r2SCAN gives an O atom (neighbours Ga at 1.86 Å (which has 4 O), Ga at 1.92 Å (3 O), Ga at 1.98 Å (5 O); 2.4 Å from the defect) at an O vacancy (charge 0; the missing O was bonded to 1 In and 2 Ga; nearest metals In at 1.4 Å, Ga at 1.5 Å, Ga at 2.5 Å, In at 3.4 Å and Ga at 3.6 Å) in amorphous In-Ga oxide (In:Ga = 1:5) (remark: not checked against measurements; a learned potential made the glass; with the core hole its sign may differ) an initial-state O 1s binding-energy shift (relative to its element's mean in the defect-free film) of 0.29 eV and an initial-state O 1s binding-energy shift (relative to the same atom without the defect) of 0.34 eV. r2SCAN gives an O atom (bonded to 3 Ga and 1 Zn; to 3 Ga without the defect; 2.82 Å from the defect) at interstitial H (charge -1; as H on metal; nearest metals Zn at 1.6 Å, Zn at 2.2 Å, Zn at 2.4 Å, Zn at 2.8 Å and Ga at 2.8 Å) in amorphous Ga-Zn oxide (Ga:Zn = 1:1) (remark: not checked against measurements; a learned potential made the glass; usually not the lowest form at this charge; includes a lasting rearrangement of the glass; without the cell's charged background, about 0.2 eV higher per unit of positive charge; with the core hole its sign may differ) an initial-state O 1s binding-energy shift (relative to its element's mean in the defect-free film) of 0.47 eV and an initial-state O 1s binding-energy shift (relative to the same atom without the defect) of 0.37 eV. r2SCAN gives an O atom (bonded to 4 Zn; 3.17 Å from the defect) at an O vacancy holding one H (charge -1; as H on metal; the missing O was bonded to 3 In and 1 Zn; nearest metals Zn at 1.8 Å, In at 1.9 Å, Zn at 2.0 Å, In at 2.8 Å and In at 3.7 Å) in a-In-Zn-O (cation ratio In:Zn = 1:3) (remark: not checked against measurements; a learned potential made the glass; it may ionize in a larger cell; metals trap two of the electrons, and in HSE06 such forms are almost never as stable as charge +1; includes a lasting rearrangement of the glass; without the cell's charged background, about 0.2 eV higher per unit of positive charge; with the core hole its sign may differ) an initial-state O 1s binding-energy shift (relative to its element's mean in the defect-free film) of 0.01 eV and an initial-state O 1s binding-energy shift (relative to the same atom without the defect) of 0.15 eV. r2SCAN gives an O atom (bonded to 1 In and 2 Zn; to 1 In and 3 Zn without the defect; 2.99 Å from the defect) at interstitial H (charge -1; as H on metal; nearest metals Zn at 1.6 Å, Zn at 1.6 Å, Zn at 2.6 Å, Zn at 2.7 Å and Zn at 2.9 Å) in a-In-Zn-O (cation ratio In:Zn = 1:5) (remark: not checked against measurements; a learned potential made the glass; the structure isn't a minimum in HSE06; usually not the lowest form at this charge; includes a lasting rearrangement of the glass; without the cell's charged background, about 0.2 eV higher per unit of positive charge; with the core hole its sign may differ) an initial-state O 1s binding-energy shift (relative to its element's mean in the defect-free film) of -0.41 eV and an initial-state O 1s binding-energy shift (relative to the same atom without the defect) of -0.14 eV. r2SCAN predicts that an O atom (bonded to 3 In and 1 Ga; 3.21 Å from the defect) at interstitial H (charge -1; as H on metal; nearest metals In at 1.8 Å, In at 1.9 Å, In at 3.0 Å, In at 3.1 Å and In at 3.1 Å) in a-In-Ga-O (cation ratio In:Ga = 3:1) (remark: not checked against measurements; a learned potential made the glass; usually not the lowest form at this charge; without the cell's charged background, about 0.2 eV higher per unit of positive charge; with the core hole its sign may differ) has an initial-state O 1s binding-energy shift (relative to its element's mean in the defect-free film) of 0.53 eV and an initial-state O 1s binding-energy shift (relative to the same atom without the defect) of -0.02 eV. r2SCAN gives an O atom (bonded to 2 In and 1 Ga; 3.95 Å from the defect) at an O vacancy holding one H (charge -1; as H on metal; the missing O was bonded to 2 In and 2 Ga; nearest metals Ga at 1.9 Å, In at 2.1 Å, In at 2.2 Å, Ga at 2.3 Å and Ga at 3.6 Å) in a-In-Ga-O (cation ratio In:Ga = 1:1) (remark: not checked against measurements; a learned potential made the glass; metals trap two of the electrons, and in HSE06 such forms are almost never as stable as charge +1; without the cell's charged background, about 0.2 eV higher per unit of positive charge; with the core hole its sign may differ) an initial-state O 1s binding-energy shift (relative to its element's mean in the defect-free film) of -0.63 eV and an initial-state O 1s binding-energy shift (relative to the same atom without the defect) of 0.11 eV. r2SCAN gives an O atom (bonded to 2 Ga and 1 Zn; 2.73 Å from the defect) at an O vacancy holding one H (charge -1; as H on metal; the missing O was bonded to 2 In, 1 Ga and 1 Zn; nearest metals Zn at 1.9 Å, In at 2.3 Å, In at 2.3 Å, Ga at 2.5 Å and In at 3.4 Å) in amorphous 1:2:1 indium-gallium-zinc oxide (remark: not checked against measurements; a learned potential made the glass; it may ionize in a larger cell; metals trap two of the electrons, and in HSE06 such forms are almost never as stable as charge +1; without the cell's charged background, about 0.2 eV higher per unit of positive charge; with the core hole its sign may differ) an initial-state O 1s binding-energy shift (relative to its element's mean in the defect-free film) of 0.09 eV and an initial-state O 1s binding-energy shift (relative to the same atom without the defect) of 0.21 eV. r2SCAN gives an O atom (bonded to 4 In; 3.79 Å from the defect) at two interstitial H from a split H2 (charge 0; as one H on metal and a hydroxyl; the metals nearest to either H are In at 1.7 Å, In at 2.7 Å, In at 2.8 Å, In at 2.9 Å and In at 3.2 Å) in amorphous In2O3 (remark: not checked against measurements; a learned potential made the glass; includes a lasting rearrangement of the glass; with the core hole its sign may differ) an initial-state O 1s binding-energy shift (relative to its element's mean in the defect-free film) of 0.14 eV and an initial-state O 1s binding-energy shift (relative to the same atom without the defect) of 0.11 eV. r2SCAN gives an O atom (bonded to 4 In; 3.32 Å from the defect) at interstitial H (charge +1; as a hydroxyl; nearest metals Zn at 2.5 Å, In at 2.6 Å, In at 2.7 Å, In at 2.9 Å and In at 3.1 Å) in a-In-Zn-O (cation ratio In:Zn = 5:1) (remark: not checked against measurements; a learned potential made the glass; without the cell's charged background, about 0.2 eV higher per unit of positive charge; with the core hole its sign may differ) an initial-state O 1s binding-energy shift (relative to its element's mean in the defect-free film) of -0.22 eV and an initial-state O 1s binding-energy shift (relative to the same atom without the defect) of 0.10 eV. r2SCAN predicts that an O atom (bonded to 1 In, 1 Ga and 1 Zn; 3.73 Å from the defect) at interstitial H (charge +1; as a hydroxyl; nearest metals Zn at 2.5 Å, Zn at 2.6 Å, Ga at 3.3 Å, Zn at 3.4 Å and In at 3.4 Å) in reduced-density amorphous InGaZnO4 (ρ = 5.24 g cm⁻³) (remark: not checked against measurements; a learned potential made the glass; includes a lasting rearrangement of the glass; without the cell's charged background, about 0.2 eV higher per unit of positive charge; with the core hole its sign may differ) has an initial-state O 1s binding-energy shift (relative to its element's mean in the defect-free film) of -0.60 eV and an initial-state O 1s binding-energy shift (relative to the same atom without the defect) of -0.37 eV. r2SCAN predicts that an O atom (bonded to 1 Ga and 3 Zn; 3.32 Å from the defect) at interstitial H (charge +1; as a hydroxyl; nearest metals Ga at 2.4 Å, Zn at 2.4 Å, Zn at 2.5 Å, Ga at 2.6 Å and Zn at 2.7 Å) in a-Ga-Zn-O (cation ratio Ga:Zn = 1:5) (remark: not checked against measurements; a learned potential made the glass; without the cell's charged background, about 0.2 eV higher per unit of positive charge; with the core hole its sign may differ) has an initial-state O 1s binding-energy shift (relative to its element's mean in the defect-free film) of 0.28 eV and an initial-state O 1s binding-energy shift (relative to the same atom without the defect) of -0.06 eV. r2SCAN predicts that an O atom (bonded to 4 Zn; 3.57 Å from the defect) at an O vacancy (charge 0; the missing O was bonded to 1 Ga and 3 Zn; nearest metals Zn at 1.7 Å, Zn at 1.7 Å, Zn at 1.9 Å, Ga at 2.1 Å and Ga at 3.3 Å) in amorphous In-Ga-Zn oxide (In:Ga:Zn = 1:3:6) (remark: not checked against measurements; a learned potential made the glass; with the core hole its sign may differ) has an initial-state O 1s binding-energy shift (relative to its element's mean in the defect-free film) of -0.17 eV and an initial-state O 1s binding-energy shift (relative to the same atom without the defect) of -0.01 eV. r2SCAN predicts that an O atom (bonded to 2 In and 2 Ga; 2.84 Å from the defect) at interstitial H (charge -1; as H on metal; nearest metals In at 1.8 Å, Ga at 1.9 Å, Ga at 2.6 Å, In at 2.7 Å and Ga at 3.2 Å) in a-In-Ga-O (cation ratio In:Ga = 1:2) (remark: not checked against measurements; a learned potential made the glass; usually not the lowest form at this charge; without the cell's charged background, about 0.2 eV higher per unit of positive charge; with the core hole its sign may differ) has an initial-state O 1s binding-energy shift (relative to its element's mean in the defect-free film) of 0.19 eV and an initial-state O 1s binding-energy shift (relative to the same atom without the defect) of -0.17 eV. r2SCAN predicts that an O atom (bonded to 2 In and 2 Zn; 2.72 Å from the defect) at interstitial H (charge -1; as H on metal; nearest metals Zn at 1.7 Å, In at 1.9 Å, In at 2.7 Å, In at 3.1 Å and In at 3.2 Å) in a-In-Zn-O (cation ratio In:Zn = 2:1) (remark: not checked against measurements; a learned potential made the glass; usually not the lowest form at this charge; without the cell's charged background, about 0.2 eV higher per unit of positive charge; with the core hole its sign may differ) has an initial-state O 1s binding-energy shift (relative to its element's mean in the defect-free film) of -0.04 eV and an initial-state O 1s binding-energy shift (relative to the same atom without the defect) of -0.12 eV. r2SCAN gives an O atom (neighbours Ga at 1.84 Å (which has 4 O), Zn at 1.98 Å (4 O), Zn at 2.09 Å (4 O), Zn at 2.16 Å (4 O)) in amorphous 1:4:1 indium-gallium-zinc oxide (defect-free, quenched sample 8) (remark: not checked against measurements; a learned potential made the glass) an initial-state O 1s binding-energy shift (relative to its element's mean in the defect-free film) of 0.14 eV. r2SCAN predicts that an O atom (bonded to 1 Ga and 3 Zn; 3.07 Å from the defect) at interstitial H (charge -1; as H on metal; nearest metals Zn at 1.6 Å, Ga at 1.7 Å, Ga at 3.0 Å, Ga at 3.1 Å and Ga at 3.6 Å) in a-Ga-Zn-O (cation ratio Ga:Zn = 5:1) (remark: not checked against measurements; a learned potential made the glass; usually not the lowest form at this charge; without the cell's charged background, about 0.2 eV higher per unit of positive charge; with the core hole its sign may differ) has an initial-state O 1s binding-energy shift (relative to its element's mean in the defect-free film) of -0.40 eV and an initial-state O 1s binding-energy shift (relative to the same atom without the defect) of -0.07 eV. r2SCAN predicts that an O atom (bonded to 2 Ga and 1 Zn; 3.54 Å from the defect) at interstitial H (charge +1; as a hydroxyl; nearest metals Ga at 2.5 Å, In at 2.6 Å, In at 2.8 Å, In at 2.8 Å and In at 3.1 Å) in amorphous 2:3:1 indium-gallium-zinc oxide (remark: not checked against measurements; a learned potential made the glass; without the cell's charged background, about 0.2 eV higher per unit of positive charge; with the core hole its sign may differ) has an initial-state O 1s binding-energy shift (relative to its element's mean in the defect-free film) of -0.17 eV and an initial-state O 1s binding-energy shift (relative to the same atom without the defect) of -0.07 eV. r2SCAN gives an O atom (bonded to 4 Zn; 3.31 Å from the defect) at an O vacancy (charge 0; the missing O was bonded to 5 Zn; nearest metals Zn at 1.7 Å, Zn at 1.8 Å, Zn at 2.0 Å, Zn at 2.1 Å and Zn at 2.5 Å) in a-In-Zn-O (cation ratio In:Zn = 1:2) (remark: not checked against measurements; a learned potential made the glass; it may ionize in a larger cell; with the core hole its sign may differ) an initial-state O 1s binding-energy shift (relative to its element's mean in the defect-free film) of -0.26 eV and an initial-state O 1s binding-energy shift (relative to the same atom without the defect) of -0.10 eV. r2SCAN predicts that an O atom (bonded to 2 In and 1 Ga; to 2 In and 2 Ga without the defect; 3.36 Å from the defect) at an O vacancy holding two H (charge +2; as one H on metal and a hydroxyl; the missing O was bonded to 1 In, 1 Ga and 1 Zn; nearest metals Zn at 1.9 Å, Ga at 1.9 Å, In at 2.3 Å, Ga at 3.3 Å and In at 3.7 Å) in amorphous 3:2:1 indium-gallium-zinc oxide (remark: not checked against measurements; a learned potential made the glass; without the cell's charged background, about 0.2 eV higher per unit of positive charge; with the core hole its sign may differ) has an initial-state O 1s binding-energy shift (relative to its element's mean in the defect-free film) of -0.13 eV and an initial-state O 1s binding-energy shift (relative to the same atom without the defect) of 0.02 eV. r2SCAN predicts that an O atom (bonded to 1 In, 1 Ga and 1 Zn; 3.14 Å from the defect) at interstitial H (charge -1; as H on metal; nearest metals Zn at 1.6 Å, Zn at 1.8 Å, Zn at 3.0 Å, Zn at 3.6 Å and Ga at 3.7 Å) in amorphous 3:1:2 indium-gallium-zinc oxide (remark: not checked against measurements; a learned potential made the glass; usually not the lowest form at this charge; includes a lasting rearrangement of the glass; without the cell's charged background, about 0.2 eV higher per unit of positive charge; with the core hole its sign may differ) has an initial-state O 1s binding-energy shift (relative to its element's mean in the defect-free film) of -0.40 eV and an initial-state O 1s binding-energy shift (relative to the same atom without the defect) of 0.10 eV. r2SCAN predicts that an O atom (bonded to 1 In and 2 Ga; 2.88 Å from the defect) at an O vacancy (charge 0; the missing O was bonded to 2 In and 2 Ga; nearest metals In at 1.7 Å, Ga at 1.7 Å, In at 2.1 Å, Ga at 2.9 Å and Ga at 3.6 Å) in amorphous In-Ga oxide (In:Ga = 2:1) (remark: not checked against measurements; a learned potential made the glass; includes a lasting rearrangement of the glass; with the core hole its sign may differ) has an initial-state O 1s binding-energy shift (relative to its element's mean in the defect-free film) of -0.02 eV and an initial-state O 1s binding-energy shift (relative to the same atom without the defect) of -0.18 eV. r2SCAN gives an O atom (bonded to 3 In and 1 Zn; 2.68 Å from the defect) at an O vacancy (charge 0; the missing O was bonded to 3 In and 1 Zn; nearest metals Zn at 1.5 Å, In at 2.1 Å, In at 2.1 Å, In at 2.6 Å and In at 3.5 Å) in amorphous In-Ga-Zn oxide (In:Ga:Zn = 2:1:1) (remark: not checked against measurements; a learned potential made the glass; it may ionize in a larger cell; with the core hole its sign may differ) an initial-state O 1s binding-energy shift (relative to its element's mean in the defect-free film) of -0.12 eV and an initial-state O 1s binding-energy shift (relative to the same atom without the defect) of 0.30 eV. r2SCAN gives an O atom (bonded to 3 Ga; 3.03 Å from the defect) at interstitial H (charge -1; as H on metal; nearest metals Ga at 1.6 Å, Zn at 2.5 Å, Zn at 3.0 Å, Zn at 3.1 Å and Zn at 3.2 Å) in a-Ga-Zn-O (cation ratio Ga:Zn = 2:1) (remark: not checked against measurements; a learned potential made the glass; usually not the lowest form at this charge; without the cell's charged background, about 0.2 eV higher per unit of positive charge; with the core hole its sign may differ) an initial-state O 1s binding-energy shift (relative to its element's mean in the defect-free film) of -0.19 eV and an initial-state O 1s binding-energy shift (relative to the same atom without the defect) of -0.49 eV. r2SCAN predicts that an O atom (bonded to 3 In and 1 Zn; 3.68 Å from the defect) at interstitial H (charge -1; as a hydroxyl; nearest metals Zn at 2.4 Å, Zn at 2.5 Å, Zn at 2.8 Å, Zn at 2.8 Å and Zn at 2.8 Å) in a-In-Zn-O (cation ratio In:Zn = 1:1) (remark: not checked against measurements; a learned potential made the glass; it may ionize in a larger cell; metals trap two of the electrons, and in HSE06 such forms are almost never as stable as charge +1; without the cell's charged background, about 0.2 eV higher per unit of positive charge; with the core hole its sign may differ) has an initial-state O 1s binding-energy shift (relative to its element's mean in the defect-free film) of 0.24 eV and an initial-state O 1s binding-energy shift (relative to the same atom without the defect) of -0.29 eV.